Computed values

Task: estimate the PBE result for AgMnAsS3 (space group Cc) (in the unit cell of AgHgAsS3) (remark: doubtful).
Answer: conduction-band effective mass 1.90 m0

Task: estimate the RPBE result for a 2D sheet of GeSb2Se2Te2.
Answer: conduction-band effective mass 0.14 m0

Q: What does PBEsol give for Pb3ZrSn2O9 (space group Amm2)?
A: The conduction-band effective mass is 0.45 m0.

Task: estimate the mBJ result for NaCrSe2 (space group C2/m) (under 1 GPa) (remark: not the ground state; doubtful).
Answer: conduction-band effective mass 0.90 m0

Q: What does BLYP give for Cs2MnSnTe4 (space group Fddd)?
A: The conduction-band effective mass is 0.31 m0.

Q: What does LDA give for 4H-ZnS (space group P63mc) (-0.75% biaxial strain in the (0001) plane)?
A: The conduction-band effective mass is 0.17 m0.
Experiment gives unstrained ZnS (hexagonal (C6v)) an electron mass of 0.28 m_e (single crystal).

Q: What does PBE give for Cs2SrSnCl6 (space group P4/mmm)?
A: The conduction-band effective mass is 0.29 m0.

Task: estimate the r2SCAN+D3(BJ)-ATM result for In2GeSiO7 (space group Cm).
Answer: conduction-band effective mass 0.32 m0

Q: What does PBE give for CaB2SnO6 (space group R-3) (at 8 GPa)?
A: The conduction-band effective mass is 0.73 m0.

Task: estimate the AM05 result for ordered Zn0.5Cd0.5SnO3 (space group R3).
Answer: conduction-band effective mass 0.16 m0

Task: estimate the PBEsol result for ScInAl2O6 (space group P-3m1).
Answer: conduction-band effective mass 0.43 m0

Q: What does PBE give for SnGe2N4 (space group Pm)?
A: The conduction-band effective mass is 0.18 m0.

Q: What does PBE give for InGaBP3 (space group Cm)?
A: The conduction-band effective mass is 0.37 m0.

Task: estimate the r2SCAN+rVV10 result for B5Al3N8 (space group P3m1).
Answer: conduction-band effective mass 0.55 m0

Q: What does PBE give for W2TeO9 (space group Cmmm) (-3.6% uniaxial strain along [100], other dimensions held) (remark: doubtful)?
A: The conduction-band effective mass is 0.26 m0.

Task: estimate the PBE+D3(BJ) result for ordered W0.25Mo0.75S2 (space group Pmm2) (under biaxial strain of +2.4% in the (010) plane, other dimensions fixed).
Answer: conduction-band effective mass 0.61 m0

Task: estimate the PBE result for ordered Pb2SnS2Te0.5Se0.5 (space group Amm2) (under biaxial strain of +1% in the (001) plane, other dimensions fixed).
Answer: conduction-band effective mass 0.42 m0

Q: What does r²SCAN give for In2AlP2As (space group P3m1) ((0001) in-plane biaxial strain of +1.5%)?
A: The conduction-band effective mass is 0.08 m0.

Task: estimate the GLLB-SC result for h-BN (uniaxial [0001] strain of +3%).
Answer: conduction-band effective mass 0.73 m0

Q: What does PBE give for AuScSSe (space group R3m) (remark: doubtful)?
A: The conduction-band effective mass is 0.44 m0.

Task: estimate the PBEsol result for ordered Li2Si0.5Ge0.5O3 (space group Cm).
Answer: conduction-band effective mass 0.57 m0

Q: What does PW91 give for Pb2ZrSnO6 (space group Fm-3m)?
A: The conduction-band effective mass is 0.29 m0.

Q: What does optB88-vdW give for ordered Ge0.5Si0.5P (space group P3m1) (remark: doubtful)?
A: The conduction-band effective mass is 0.34 m0.

Task: estimate the rSCAN result for ordered K0.5Rb0.5CdF3 (space group Fm-3m).
Answer: conduction-band effective mass 0.46 m0

Task: estimate the PW91 result for YAgTi2O6 (space group Pmn2_1) (remark: doubtful).
Answer: conduction-band effective mass 1.66 m0

Q: What does PBE+D3(BJ) give for GaAlP2 (space group P3m1) (+1% uniaxial strain along [0001])?
A: The conduction-band effective mass is 0.29 m0.

Q: What does rVV10 give for cubic perovskite CaHfO3 (under 4 GPa)?
A: The conduction-band effective mass is 0.48 m0.

Q: What does revTPSS give for BeSc3PS4 (space group P-43m)?
A: The conduction-band effective mass is 1.23 m0.

Q: What does WC give for Li8PbO6 (space group R-3) (-0.8% uniaxial strain along [0001])?
A: The conduction-band effective mass is 0.65 m0.

Task: estimate the PBEsol result for RbInTe2 (space group I4/mcm).
Answer: conduction-band effective mass 0.32 m0

Q: What does revPBE give for O3-type NaCoO2 (under 20 GPa) (remark: doubtful)?
A: The conduction-band effective mass is 1.19 m0.

Q: What does GLLB-SC give for buetschliite (K2CaC2O6) (uniaxial [1-100] strain of +3%)?
A: The conduction-band effective mass is 1.59 m0.